First-principles data

rhombohedral Cu3 Ge4 O12 Re1 in #148, transition: Curie by r2SCAN linear response, mean field → TC^MFA (linear response) 408 K